Relaxed structures from a DFT study of Mn substituting for Si at the coincidence interface of Si-terminated NiSi2(111) with O-terminated α-quartz SiO2(0001)

They can include metastable forms and reference structures, such as a clean host or a free molecule. Learned potentials proposed many of the starting structures, and made any amorphous part.

A periodic cell (MnNi32Si63, net moment 4.5 μB), relaxed in r2SCAN:
96
Lattice="10.7722 0 0 0 10.7722 0 0 0 10.7722" pbc="T T T"
Ni 0.002 0.002 -0.001
Ni 2.686 2.694 -0.001
Ni 5.383 5.391 -0.001
Ni 8.076 8.076 -0.001
Si 1.344 1.347 1.345
Si 4.08 1.347 1.346
Mn 6.73 1.347 1.345
Si 9.38 1.347 1.347
Si 1.344 4.044 1.346
Si 6.73 3.996 1.346
Si 9.434 4.05 1.338
Si 1.344 6.732 1.345
Si 4.033 6.734 1.346
Si 6.73 6.732 1.345
Si 9.427 6.733 1.346
Si 1.344 9.423 1.346
Si 4.026 9.416 1.339
Si 6.73 9.47 1.345
Si 4.027 4.05 1.352
Si 9.434 9.415 1.351
Ni 2.686 0.001 2.692
Ni 0.002 2.693 2.692
Ni 2.677 5.4 2.695
Ni 8.077 5.389 2.692
Ni 0.011 8.066 2.695
Ni 5.384 8.076 2.691
Ni 5.313 2.762 2.763
Ni 8.147 10.702 2.762
Si 1.344 1.348 4.043
Si 6.731 1.347 3.997
Si 9.434 1.34 4.048
Si 4.025 1.353 4.05
Si 1.342 4.04 4.039
Si 6.724 4.049 4.048
Si 9.417 4.034 4.033
Si 1.345 6.734 4.042
Si 4.036 6.735 4.038
Si 6.731 6.734 4.042
Si 9.423 6.73 4.038
Si 1.345 9.425 4.039
Si 4.044 9.433 4.032
Si 6.735 9.415 4.049
Si 4.009 4.067 4.066
Si 9.452 9.399 4.066
Ni 5.383 0.001 5.39
Ni 2.676 2.697 5.399
Ni 8.077 2.693 5.39
Ni 5.38 5.401 5.398
Ni 10.77 5.387 5.385
Ni 2.691 8.08 5.385
Ni 8.08 8.066 5.398
Ni 0.012 10.769 5.398
Si 1.344 1.346 6.731
Si 4.033 1.348 6.732
Si 6.73 1.347 6.731
Si 9.428 1.347 6.731
Si 1.345 4.045 6.732
Si 4.036 4.041 6.733
Si 6.731 4.044 6.731
Si 9.424 4.041 6.73
Si 1.344 6.733 6.732
Si 4.034 6.734 6.731
Si 6.73 6.732 6.731
Si 9.427 6.734 6.732
Si 1.344 9.424 6.731
Si 4.036 9.425 6.73
Si 6.73 9.423 6.732
Si 9.424 9.425 6.733
Ni 8.077 0.001 8.073
Ni 0.012 2.697 8.064
Ni 5.384 2.694 8.073
Ni 2.691 5.387 8.079
Ni 8.08 5.401 8.065
Ni 5.38 8.065 8.064
Ni 10.77 8.08 8.078
Ni 2.676 10.77 8.065
Si 1.344 1.348 9.421
Si 4.026 1.341 9.414
Si 9.434 1.353 9.413
Si 1.346 4.041 9.424
Si 4.044 4.034 9.431
Si 6.737 4.05 9.414
Si 9.451 4.067 9.397
Si 1.344 6.734 9.421
Si 4.037 6.731 9.425
Si 6.73 6.734 9.421
Si 9.424 6.735 9.424
Si 1.342 9.425 9.424
Si 4.009 9.399 9.396
Si 6.724 9.416 9.414
Si 9.417 9.433 9.431
Si 6.73 1.347 9.466
Ni 8.148 2.762 10.7
Ni 5.312 10.703 10.7
Ni 0.011 5.401 10.767
Ni 2.677 8.066 10.768

A periodic cell (MnNi32Si63, net moment 0.4 μB), relaxed in r2SCAN:
96
Lattice="10.7722 0 0 0 10.7722 0 0 0 10.7722" pbc="T T T"
Ni 0.029 0.008 0.009
Ni 2.685 2.695 0.001
Ni 5.383 5.394 0
Ni 10.77 5.39 0.003
Ni 8.07 8.05 0.01
Ni 2.687 8.081 0.002
Si 6.73 3.942 1.349
Si 9.411 4.027 1.347
Si 1.352 6.726 1.347
Si 4.037 6.733 1.349
Si 4.049 9.44 1.347
Si 4.135 1.348 1.35
Si 1.35 1.351 1.354
Si 9.37 1.396 1.396
Si 1.346 4.041 1.35
Si 4.05 4.028 1.353
Si 6.726 6.728 1.355
Si 9.424 6.737 1.355
Si 1.34 9.428 1.355
Si 9.468 9.384 1.401
Si 6.682 9.48 1.396
Ni 2.686 -0.001 2.697
Ni 0.009 2.702 2.707
Ni 5.334 2.743 2.747
Ni 2.688 5.391 2.696
Ni 8.08 5.391 2.698
Ni 0.028 8.05 2.712
Ni 5.374 8.071 2.705
Ni 8.132 10.718 2.737
Si 6.73 1.347 3.947
Si 1.347 1.347 4.043
Si 9.41 1.345 4.03
Si 4.049 1.351 4.03
Si 1.352 4.041 4.043
Si 6.726 4.028 4.031
Si 9.415 4.035 4.039
Si 1.356 6.722 4.05
Si 4.037 6.726 4.043
Si 6.73 6.731 4.043
Si 9.423 6.73 4.043
Si 1.348 9.428 4.043
Si 4.042 9.436 4.039
Si 6.731 9.441 4.03
Si 9.443 9.408 4.046
Si 4.027 4.05 4.053
Ni 5.382 0 5.395
Ni 10.771 0.001 5.392
Ni 2.687 2.693 5.393
Ni 8.079 2.694 5.396
Ni 5.384 5.391 5.393
Ni 10.77 5.385 5.387
Ni 2.693 8.081 5.387
Ni 8.076 8.08 5.392
Si 1.351 1.345 6.728
Si 4.037 1.348 6.734
Si 6.724 1.352 6.731
Si 9.424 1.352 6.739
Si 1.356 4.047 6.725
Si 4.035 4.042 6.727
Si 6.73 4.04 6.734
Si 9.424 4.042 6.732
Si 1.354 6.725 6.726
Si 4.03 6.723 6.724
Si 6.732 6.727 6.728
Si 9.422 6.728 6.729
Si 1.35 9.428 6.73
Si 4.036 9.428 6.732
Si 6.724 9.427 6.739
Si 9.423 9.427 6.736
Ni 2.686 0.002 8.081
Ni 8.07 0.007 8.051
Ni 0.028 2.71 8.052
Ni 5.373 2.705 8.072
Ni 2.692 5.386 8.082
Ni 8.076 5.391 8.08
Ni 0.014 8.063 8.063
Ni 5.366 8.051 8.05
Si 4.048 1.346 9.441
Si 1.341 1.354 9.428
Si 9.467 1.4 9.383
Si 1.348 4.042 9.428
Si 4.042 4.036 9.437
Si 6.732 4.029 9.441
Si 9.442 4.044 9.408
Si 1.349 6.729 9.429
Si 4.036 6.731 9.428
Si 6.725 6.739 9.427
Si 9.424 6.736 9.428
Si 1.342 9.427 9.427
Si 4.034 9.409 9.408
Si 6.677 9.383 9.384
Si 9.468 9.383 9.383
Si 6.684 1.394 9.479
Ni 8.133 2.735 10.717
Ni 5.342 10.718 10.718
Mn 8.135 10.715 10.717

A periodic cell (MnNi37O48Si93, net moment 4 μB), relaxed in r2SCAN with the first 33 atoms held:
179
Lattice="9.52 3.2978 0 -7.616 6.5957 0 -0.1953 -0.3357 27.5296" pbc="T T T"
Si -4.753 6.442 22.61
Si -0.022 7.899 22.603
Si -1.244 3.285 22.786
Si 3.394 4.51 22.949
O 3.27 1.289 23.214
O 0.032 6.485 23.381
O -1.68 4.636 23.582
O -0.311 2.35 23.738
O 7.643 2.522 23.679
O -5.038 5.407 23.823
O 2.839 5.8 23.769
O 3.867 3.497 24.172
Si -0.934 5.776 24.534
Si 3.783 1.877 24.675
Si 0.15 2.378 25.323
Si 2.154 5.787 25.291
Si 0.15 8.963 25.319
Si -5.512 5.615 25.396
Si 5.957 5.669 25.535
Ni -1.815 7.686 25.906
Ni 2.075 1.288 26.141
Ni 4.016 4.518 26.146
Ni 0.282 4.607 26.116
Ni 2.062 7.893 26.2
Ni -1.741 1.216 26.251
Ni -3.65 4.499 26.314
Si 5.871 3.309 26.742
Si 0.188 0.184 26.756
Si 2.116 3.443 26.841
Si -1.652 3.479 26.819
Si -3.659 6.703 26.821
Si 3.953 6.721 26.774
Si 0.157 6.785 26.802
Si -1.547 8.13 0.726
Si 4.196 4.818 0.846
Si 0.419 4.882 0.847
Si -1.511 1.575 0.925
Si 2.301 1.591 0.859
Si 2.291 8.178 0.897
Si -3.374 4.897 0.964
Ni 6.103 3.726 1.638
Ni 4.214 7.034 1.639
Ni 0.403 0.489 1.692
Ni -1.471 3.766 1.714
Ni 2.299 3.777 1.721
Ni -3.419 7.088 1.712
Ni 0.371 7.082 1.674
Si 0.414 2.669 2.449
Si 4.197 2.672 2.424
Si 6.122 5.946 2.4
Si -5.322 5.955 2.406
Si -1.505 5.977 2.422
Si 2.286 5.981 2.404
Si 0.398 9.27 2.398
Si 0.402 0.477 4.005
Si -1.495 3.767 4.013
Si 2.3 3.773 4.011
Si 6.098 3.766 3.959
Si -3.412 7.064 4.003
Si 0.396 7.078 3.979
Si 4.202 7.058 3.971
Ni -1.5 5.962 4.746
Ni 2.295 5.986 4.747
Ni 6.103 5.966 4.74
Ni 0.395 9.282 4.721
Ni 0.405 2.668 4.791
Ni 4.2 2.671 4.75
Ni -5.314 5.943 4.75
Si 2.311 1.53 5.537
Si -1.531 1.581 5.532
Si -3.406 4.861 5.541
Si 0.42 4.886 5.544
Si 4.197 4.875 5.5
Si -1.501 8.165 5.498
Si 2.294 8.173 5.529
Si 4.198 2.618 7.078
Si 0.402 2.658 7.113
Si -1.462 5.979 7.083
Si 0.375 9.284 7.064
Si -5.306 5.842 7.194
Si 2.384 6.03 7.17
Si 6.016 6.018 7.169
Ni 2.302 1.508 7.818
Ni -1.54 1.586 7.814
Ni 4.199 4.766 7.752
Ni -3.311 4.919 7.819
Ni 0.443 4.882 7.832
Ni -1.497 8.161 7.758
Ni 2.211 8.208 7.798
Si 0.367 0.458 8.586
Si 2.323 3.726 8.567
Si 6.085 3.728 8.622
Si -1.481 3.777 8.564
Si -3.353 7.072 8.675
Si 0.378 7.101 8.672
Ni 4.202 7.071 8.844
Si -1.517 1.52 10.149
Si 4.16 5.077 10.057
Si 2.324 1.521 10.166
Si -3.53 4.746 10.189
Si 0.41 4.897 10.18
Si 2.498 8.078 10.174
Mn -1.467 8.181 10.272
Ni 0.413 0.435 10.833
Ni -1.475 3.747 10.792
Ni 2.308 3.761 10.806
Ni 5.994 3.941 10.87
Ni 0.57 7.091 10.948
Ni -3.469 6.938 10.96
Si 4.195 2.579 11.519
Ni 4.257 7.073 11.466
Si 0.437 2.635 11.556
Si -1.401 5.997 11.631
Si 7.926 2.784 11.713
Si 2.228 5.886 11.723
Si -5.367 6.004 11.727
Si -3.292 2.685 11.76
Ni 4.054 4.765 12.477
Si -1.331 3.035 13.105
Si 4.047 6.675 13.695
Si 8.069 4.025 13.77
Si -0.931 5.237 13.842
Si 3.73 3.08 13.884
O 2.884 7.54 14.475
O -0.163 0.1 14.571
O 2.264 3 14.61
O 0.552 5.082 14.556
O 4.648 1.975 14.655
O -1.81 6.152 14.843
O 5.281 6.563 14.776
O 6.826 4.228 14.851
Si 2.158 8.664 15.402
Si 1.328 3.997 15.493
Si -2.609 7.315 15.619
Si 6.058 5.426 15.653
O 0.788 8.075 16.026
O -3.94 6.608 16.174
O 0.265 3.059 16.291
O -2.38 2.99 16.486
O 2.294 4.815 16.509
O 4.958 4.661 16.554
O -6.395 5.809 16.608
O -1.71 7.875 16.835
Si -1.004 3.194 17.306
Si -4.985 6.151 17.303
Si -0.193 8.172 17.307
Si 3.61 4.636 17.448
O -0.895 4.673 17.937
O 7.463 3.027 18.018
O -4.484 4.826 18.102
O 3.53 3.204 18.178
O 2.428 0.776 18.331
O 0.267 7.037 18.357
O -1 2.095 18.481
O 3.676 5.85 18.494
Si -0.329 5.707 19.048
Si 2.998 2.034 19.158
Si 7.895 4.073 19.176
Si 4.302 7.164 19.191
O 3.091 7.992 19.837
O 0.892 5.067 19.902
O -1.604 6.115 19.94
O 1.741 2.578 20.008
O -0.457 0.167 20.083
O 4.248 1.564 20.068
O 6.603 4.419 20.104
O -4.157 3.407 20.319
Si 1.113 3.783 20.873
Si -2.467 7.088 20.882
Si 2.315 8.96 20.857
Si 5.885 5.425 21.163
O -0.366 3.483 21.442
O -3.472 6.086 21.682
O -6.117 6.468 21.743
O 1.29 8.023 21.683
O -1.424 7.955 21.78
O 4.619 4.758 21.93
O 2.132 4.005 22.096
O -2.602 2.558 22.319

A periodic cell (MnNi37O48Si93, net moment 4 μB), relaxed in r2SCAN with the first 33 atoms held:
179
Lattice="9.52 3.2978 0 -7.616 6.5957 0 -0.1953 -0.3357 27.5296" pbc="T T T"
Si -4.753 6.442 22.61
Si -0.022 7.899 22.603
Si -1.244 3.285 22.786
Si 3.394 4.51 22.949
O 3.27 1.289 23.214
O 0.032 6.485 23.381
O -1.68 4.636 23.582
O -0.311 2.35 23.738
O 7.643 2.522 23.679
O -5.038 5.407 23.823
O 2.839 5.8 23.769
O 3.867 3.497 24.172
Si -0.934 5.776 24.534
Si 3.783 1.877 24.675
Si 0.15 2.378 25.323
Si 2.154 5.787 25.291
Si 0.15 8.963 25.319
Si -5.512 5.615 25.396
Si 5.957 5.669 25.535
Ni -1.815 7.686 25.906
Ni 2.075 1.288 26.141
Ni 4.016 4.518 26.146
Ni 0.282 4.607 26.116
Ni 2.062 7.893 26.2
Ni -1.741 1.216 26.251
Ni -3.65 4.499 26.314
Si 5.871 3.309 26.742
Si 0.188 0.184 26.756
Si 2.116 3.443 26.841
Si -1.652 3.479 26.819
Si -3.659 6.703 26.821
Si 3.953 6.721 26.774
Si 0.157 6.785 26.802
Si -1.548 8.133 0.723
Si 4.199 4.817 0.846
Si 0.424 4.884 0.848
Si -1.511 1.58 0.927
Si 2.294 1.592 0.858
Si 2.291 8.176 0.895
Si -3.37 4.906 0.962
Ni 6.104 3.727 1.641
Ni 4.222 7.038 1.63
Ni 0.395 0.481 1.693
Ni -1.468 3.777 1.719
Ni 2.306 3.776 1.726
Ni -3.425 7.097 1.706
Ni 0.37 7.085 1.673
Si 0.415 2.665 2.437
Si 4.203 2.673 2.439
Si 6.125 5.948 2.398
Si -5.323 5.959 2.403
Si -1.511 5.991 2.422
Si 2.292 5.987 2.388
Si 0.392 9.269 2.413
Si 0.387 0.466 4.005
Si -1.493 3.779 4.016
Si 2.309 3.769 4.016
Si 6.099 3.768 3.964
Si -3.42 7.078 3.998
Si 0.392 7.082 3.978
Si 4.213 7.065 3.962
Ni -5.319 5.949 4.745
Ni -1.516 5.988 4.748
Ni 2.308 5.996 4.719
Ni 6.112 5.969 4.736
Ni 0.405 2.653 4.766
Ni 4.212 2.672 4.779
Ni 0.378 9.274 4.752
Si 2.308 1.534 5.54
Si -1.526 1.583 5.534
Si -3.41 4.866 5.533
Si 0.418 4.888 5.475
Si 4.201 4.887 5.496
Si 2.294 8.173 5.527
Si -1.508 8.169 5.557
Si 4.201 2.629 7.11
Si 0.402 2.659 7.093
Si -1.464 5.995 7.09
Si 2.396 6.041 7.146
Si 0.365 9.277 7.095
Si -5.311 5.849 7.18
Si 6.028 6.03 7.162
Ni 4.196 4.783 7.748
Ni 0.45 4.886 7.701
Ni 2.302 1.526 7.824
Ni -1.536 1.591 7.816
Ni -3.315 4.918 7.808
Ni 2.214 8.219 7.798
Ni -1.501 8.165 7.883
Si 0.379 0.475 8.586
Si -1.448 3.8 8.582
Si 2.285 3.766 8.589
Si 6.088 3.775 8.598
Si -3.387 7.049 8.644
Si 0.42 7.045 8.666
Ni 4.195 7.071 8.847
Si 4.203 5.053 10.051
Si -1.506 1.476 10.155
Si 2.384 1.528 10.17
Si -3.543 4.726 10.176
Mn 0.411 4.902 10.159
Si 2.491 8.122 10.171
Si -1.475 8.176 10.29
Ni 0.474 0.466 10.836
Ni -1.58 3.665 10.809
Ni 2.414 3.736 10.826
Ni 6.018 3.81 10.854
Ni -3.356 6.948 10.919
Ni 0.497 7.238 10.946
Si 0.43 2.693 11.5
Ni 4.234 7.07 11.452
Si 4.189 2.543 11.596
Si -1.371 5.93 11.612
Si 2.215 5.899 11.621
Si -5.302 6.009 11.706
Si 7.999 2.81 11.752
Si 6.193 5.903 11.784
Ni 4.114 4.783 12.476
Si -1.319 3.022 13.1
Si 4.044 6.673 13.693
Si 8.079 4.049 13.811
Si -0.941 5.243 13.85
Si 3.758 3.098 13.902
O 2.874 7.536 14.465
O -0.157 0.106 14.598
O 2.276 3.022 14.601
O 0.547 5.086 14.551
O 4.664 2.01 14.715
O -1.808 6.17 14.847
O 5.277 6.583 14.781
O 6.831 4.241 14.884
Si 2.162 8.656 15.409
Si 1.333 4.006 15.488
Si -2.601 7.324 15.644
Si 6.058 5.452 15.664
O 0.791 8.069 16.036
O -3.932 6.608 16.185
O 0.272 3.065 16.287
O -2.374 3.022 16.486
O 2.296 4.827 16.507
O 4.962 4.692 16.573
O -6.383 5.789 16.611
O -1.699 7.856 16.87
Si -0.995 3.209 17.305
Si -4.979 6.146 17.311
Si -0.181 8.173 17.324
Si 3.606 4.646 17.454
O -0.871 4.686 17.937
O 7.473 3.035 18.02
O -4.478 4.822 18.111
O 3.527 3.206 18.171
O 2.427 0.773 18.335
O 0.289 7.049 18.382
O -1 2.107 18.477
O 3.663 5.851 18.512
Si -0.318 5.716 19.057
Si 2.998 2.036 19.154
Si 7.898 4.084 19.177
Si 4.299 7.167 19.199
O 3.091 8.005 19.838
O 0.897 5.073 19.917
O -1.602 6.119 19.939
O 1.743 2.581 20.005
O -0.456 0.181 20.087
O 4.249 1.568 20.065
O 6.603 4.427 20.102
O -4.163 3.411 20.329
Si 1.114 3.781 20.877
Si -2.468 7.091 20.88
Si 2.313 8.969 20.858
Si 5.884 5.426 21.165
O -0.367 3.48 21.442
O -3.474 6.088 21.678
O -6.12 6.472 21.748
O 1.288 8.028 21.68
O -1.425 7.956 21.782
O 4.619 4.756 21.93
O 2.132 3.998 22.102
O -2.603 2.558 22.323

A periodic cell (MnNi37O48Si93, net moment 2.8 μB), relaxed in r2SCAN with the first 33 atoms held:
179
Lattice="9.52 3.2978 0 -7.616 6.5957 0 -0.1953 -0.3357 27.5296" pbc="T T T"
Si -4.753 6.442 22.61
Si -0.022 7.899 22.603
Si -1.244 3.285 22.786
Si 3.394 4.51 22.949
O 3.27 1.289 23.214
O 0.032 6.485 23.381
O -1.68 4.636 23.582
O -0.311 2.35 23.738
O 7.643 2.522 23.679
O -5.038 5.407 23.823
O 2.839 5.8 23.769
O 3.867 3.497 24.172
Si -0.934 5.776 24.534
Si 3.783 1.877 24.675
Si 0.15 2.378 25.323
Si 2.154 5.787 25.291
Si 0.15 8.963 25.319
Si -5.512 5.615 25.396
Si 5.957 5.669 25.535
Ni -1.815 7.686 25.906
Ni 2.075 1.288 26.141
Ni 4.016 4.518 26.146
Ni 0.282 4.607 26.116
Ni 2.062 7.893 26.2
Ni -1.741 1.216 26.251
Ni -3.65 4.499 26.314
Si 5.871 3.309 26.742
Si 0.188 0.184 26.756
Si 2.116 3.443 26.841
Si -1.652 3.479 26.819
Si -3.659 6.703 26.821
Si 3.953 6.721 26.774
Si 0.157 6.785 26.802
Si -1.57 8.098 0.729
Si -1.542 1.537 0.929
Si 2.271 1.552 0.864
Si 0.398 4.846 0.853
Si 4.17 4.78 0.852
Si 2.263 8.141 0.901
Si -3.399 4.856 0.969
Ni 6.071 3.683 1.647
Ni 4.186 6.992 1.647
Ni 0.364 0.445 1.71
Ni -1.499 3.729 1.734
Ni 2.272 3.728 1.738
Ni -3.449 7.045 1.719
Ni 0.342 7.043 1.683
Si 4.169 2.622 2.447
Si -5.357 5.911 2.414
Si -1.537 5.938 2.442
Si 2.254 5.933 2.411
Si 6.089 5.897 2.416
Si 0.358 9.224 2.424
Si 0.38 2.62 2.47
Si 0.333 0.403 4.022
Si -1.545 3.697 4.034
Si 2.256 3.684 4.031
Si 6.045 3.688 3.972
Si -3.465 6.986 4.011
Si 0.346 7.003 3.991
Si 4.15 6.981 3.981
Ni 0.348 2.586 4.825
Ni 4.16 2.576 4.79
Ni -5.382 5.867 4.758
Ni -1.549 5.899 4.783
Ni 2.245 5.897 4.758
Ni 6.046 5.88 4.765
Ni 0.324 9.2 4.769
Si -3.468 4.784 5.524
Si 4.136 4.781 5.527
Si 2.23 8.08 5.54
Si 2.251 1.445 5.562
Si -1.591 1.499 5.564
Si 0.367 4.801 5.566
Si -1.561 8.079 5.573
Si 0.328 2.547 7.143
Si 4.13 2.486 7.116
Si -1.534 5.872 7.115
Si 0.284 9.175 7.11
Si -5.405 5.727 7.184
Si 2.309 5.898 7.179
Si 5.925 5.902 7.186
Ni 4.099 4.618 7.793
Ni -3.399 4.811 7.787
Ni 2.115 8.08 7.812
Ni 2.228 1.394 7.855
Ni -1.616 1.475 7.866
Ni 0.362 4.762 7.86
Ni -1.572 8.035 7.909
Si 0.304 0.337 8.597
Si 2.211 3.594 8.649
Si 6.007 3.645 8.62
Si -1.576 3.666 8.598
Si -3.483 6.931 8.668
Si 0.331 6.94 8.701
Ni 4.117 6.919 8.804
Si -3.648 4.606 10.099
Si 4.077 4.91 10.092
Si -1.581 1.369 10.207
Si 2.216 1.421 10.241
Si 0.274 4.711 10.219
Si 2.369 7.947 10.172
Si -1.6 8.046 10.295
Ni 0.371 0.253 10.826
Ni -1.639 3.594 10.839
Ni 2.156 3.635 10.911
Ni 5.917 3.653 10.876
Ni -3.471 6.814 10.941
Ni 0.352 6.988 10.994
Ni 4.136 6.967 11.379
Si -1.495 5.811 11.606
Si 4.037 2.422 11.676
Si 6.092 5.729 11.715
Si 2.107 5.792 11.707
Si 7.918 2.648 11.759
Si -5.395 5.884 11.778
Si 0.086 2.33 11.889
Ni 3.964 4.727 12.486
Mn -3.13 4.558 12.847
Si -1.107 0.867 13.603
Si 4.009 6.61 13.647
Si 3.642 3.048 13.882
Si -1.109 5.406 13.969
O -0.005 0.082 14.525
O 2.137 2.914 14.535
O -4.07 3.497 14.548
O 2.905 7.457 14.514
O 7.205 4.693 14.638
O 0.311 4.861 14.579
O -1.412 6.815 14.71
O 4.611 2.311 14.967
Si 2.313 8.688 15.408
Si 1.296 3.917 15.486
Si 6.252 5.685 15.506
Si -2.42 7.597 15.698
O -3.577 6.567 16.162
O 0.991 8.168 16.173
O 2.388 4.789 16.336
O 5.088 4.9 16.33
O 0.342 3.021 16.447
O -2.314 3.261 16.478
O -6.101 5.874 16.468
O -1.562 8.078 16.968
Si -4.753 6.288 17.239
Si 3.74 4.798 17.261
Si -0.959 3.353 17.368
Si -0.031 8.329 17.41
O -0.738 4.864 17.89
O 7.637 3.227 18.008
O 2.616 1.047 18.079
O 3.747 3.453 18.164
O -4.36 5.054 18.219
O 3.725 6.106 18.204
O 0.354 7.22 18.516
O -1.085 2.338 18.608
Si 3.118 2.237 19.05
Si -0.276 5.85 19.094
Si 4.31 7.303 19.128
Si 7.927 4.232 19.235
O 3.06 8.092 19.766
O 1.807 2.741 19.856
O -1.625 6.189 19.899
O 4.264 1.662 20.04
O 0.885 5.18 20.001
O -0.429 0.315 20.143
O 6.582 4.455 20.114
O -4.25 3.411 20.284
Si 2.299 9.018 20.845
Si 1.128 3.82 20.859
Si -2.486 7.153 20.858
Si 5.849 5.469 21.151
O -0.336 3.456 21.442
O -3.494 6.13 21.633
O 1.263 8.061 21.641
O -6.124 6.469 21.759
O -1.434 7.968 21.792
O 4.614 4.777 21.935
O 2.149 3.972 22.093
O -2.623 2.62 22.286

A periodic cell (MnNi37O48Si93, net moment 4.3 μB), relaxed in r2SCAN with the first 33 atoms held:
179
Lattice="9.52 3.2978 0 -7.616 6.5957 0 -0.1953 -0.3357 27.5296" pbc="T T T"
Si -4.753 6.442 22.61
Si -0.022 7.899 22.603
Si -1.244 3.285 22.786
Si 3.394 4.51 22.949
O 3.27 1.289 23.214
O 0.032 6.485 23.381
O -1.68 4.636 23.582
O -0.311 2.35 23.738
O 7.643 2.522 23.679
O -5.038 5.407 23.823
O 2.839 5.8 23.769
O 3.867 3.497 24.172
Si -0.934 5.776 24.534
Si 3.783 1.877 24.675
Si 0.15 2.378 25.323
Si 2.154 5.787 25.291
Si 0.15 8.963 25.319
Si -5.512 5.615 25.396
Si 5.957 5.669 25.535
Ni -1.815 7.686 25.906
Ni 2.075 1.288 26.141
Ni 4.016 4.518 26.146
Ni 0.282 4.607 26.116
Ni 2.062 7.893 26.2
Ni -1.741 1.216 26.251
Ni -3.65 4.499 26.314
Si 5.871 3.309 26.742
Si 0.188 0.184 26.756
Si 2.116 3.443 26.841
Si -1.652 3.479 26.819
Si -3.659 6.703 26.821
Si 3.953 6.721 26.774
Si 0.157 6.785 26.802
Si -1.548 8.127 0.722
Si 4.195 4.815 0.845
Si 0.423 4.881 0.848
Si -1.515 1.578 0.925
Si 2.296 1.589 0.859
Si 2.293 8.181 0.895
Si -3.374 4.899 0.963
Ni 6.1 3.721 1.633
Ni 4.215 7.034 1.637
Ni 0.392 0.49 1.696
Ni -1.471 3.773 1.717
Ni 2.303 3.772 1.729
Ni -3.422 7.089 1.71
Ni 0.376 7.084 1.665
Si 0.412 2.67 2.45
Si 4.201 2.669 2.435
Si 6.122 5.941 2.389
Si -5.328 5.959 2.396
Si -1.501 5.987 2.416
Si 2.287 5.98 2.398
Si 0.391 9.267 2.403
Si 0.383 0.479 4.007
Si -1.494 3.778 4.012
Si 2.307 3.762 4.019
Si 6.093 3.76 3.954
Si -3.416 7.064 3.999
Si 0.404 7.081 3.969
Si 4.201 7.057 3.967
Ni -5.331 5.949 4.733
Ni -1.486 5.987 4.739
Ni 2.3 5.98 4.739
Ni 6.105 5.959 4.721
Ni 0.378 9.275 4.735
Ni 0.401 2.673 4.788
Ni 4.211 2.658 4.775
Si 2.3 1.53 5.535
Si -1.532 1.582 5.526
Si -3.406 4.868 5.474
Si 0.421 4.889 5.537
Si 4.204 4.872 5.488
Si 2.288 8.169 5.513
Si -1.503 8.163 5.55
Si 4.194 2.59 7.104
Si 0.383 2.66 7.111
Si -1.462 5.986 7.077
Si 0.347 9.279 7.074
Si -5.331 5.831 7.183
Si 2.387 6.018 7.156
Si 6.002 6.022 7.161
Ni 4.193 4.739 7.737
Ni -3.326 4.919 7.703
Ni 2.28 1.51 7.814
Ni -1.546 1.58 7.806
Ni 0.428 4.878 7.824
Ni 2.179 8.205 7.776
Ni -1.513 8.147 7.882
Si 0.366 0.451 8.576
Si 2.31 3.731 8.559
Si -1.527 3.781 8.575
Si 6.089 3.765 8.594
Si 0.4 7.071 8.65
Si -3.414 7.012 8.665
Ni 4.125 7.021 8.76
Si -1.452 1.501 10.143
Si 4.226 5.083 10.054
Si 2.358 1.573 10.156
Mn -3.466 4.792 10.177
Si 0.423 4.918 10.168
Si 2.517 8.081 10.156
Si -1.447 8.215 10.282
Ni 0.485 0.428 10.83
Ni -1.373 3.686 10.809
Ni 2.331 3.825 10.799
Ni 6.062 3.852 10.842
Ni 0.488 7.15 10.923
Ni -3.36 7.118 10.957
Si 4.192 2.66 11.542
Ni 4.238 7.045 11.489
Si 0.504 2.625 11.588
Si -1.418 5.947 11.631
Si -5.271 5.99 11.638
Si -3.267 2.669 11.69
Si 8.016 2.792 11.727
Si 2.212 5.941 11.698
Ni 4.071 4.764 12.489
Si -1.306 3.008 13.095
Si 4.053 6.689 13.703
Si 8.082 4.029 13.794
Si -0.933 5.225 13.847
Si 3.766 3.127 13.951
O 2.888 7.529 14.5
O -0.158 0.094 14.595
O 0.554 5.075 14.555
O 4.668 1.972 14.659
O 2.298 3.017 14.66
O 5.303 6.578 14.766
O 6.829 4.229 14.863
O -1.808 6.14 14.853
Si 2.16 8.655 15.422
Si 1.323 4.005 15.514
Si -2.604 7.307 15.626
Si 6.056 5.434 15.652
O 0.787 8.068 16.039
O -3.944 6.609 16.169
O 0.255 3.059 16.294
O -2.39 2.987 16.506
O 4.93 4.67 16.526
O 2.267 4.834 16.544
O -6.394 5.798 16.629
O -1.712 7.865 16.846
Si -1.009 3.195 17.316
Si -4.98 6.155 17.31
Si -0.196 8.171 17.319
Si 3.602 4.647 17.454
O -0.893 4.675 17.941
O 7.458 3.031 18.02
O -4.469 4.838 18.114
O 3.536 3.214 18.181
O 2.432 0.787 18.327
O 0.266 7.042 18.373
O -0.997 2.096 18.489
O 3.695 5.858 18.499
Si -0.328 5.707 19.055
Si 3.003 2.041 19.159
Si 7.892 4.074 19.181
Si 4.313 7.175 19.199
O 3.095 7.997 19.838
O 0.895 5.067 19.906
O -1.604 6.11 19.946
O 1.745 2.58 20.008
O -0.462 0.165 20.086
O 4.252 1.565 20.065
O 6.598 4.422 20.104
O -4.151 3.416 20.33
Si 1.113 3.782 20.876
Si -2.467 7.089 20.883
Si 2.315 8.96 20.859
Si 5.885 5.426 21.167
O -0.367 3.482 21.441
O -3.473 6.087 21.68
O -6.118 6.47 21.744
O 1.291 8.02 21.683
O -1.423 7.957 21.779
O 4.617 4.759 21.928
O 2.131 4.003 22.099
O -2.601 2.554 22.323
